Calculated properties

| Crystal | Space group | Method | Mobility with 10¹⁹ electrons per cm³ at 300 K by AMSET [cm²/(V s)] | Rate at which polar phonons scatter electrons in the pure crystal at 300 K [per ps] | Share of polar phonons in the pure crystal's scattering of electrons at 300 K [%] |
|---|---|---|---|---|---|
| Cu$_{3}$VSe$_{4}$ | P$\bar{4}$3m | AMSET without the carriers' screening of phonons (r²SCAN's bands fitted to HSE06's, with spin-orbit coupling) | 13 | 19.2 | 72 |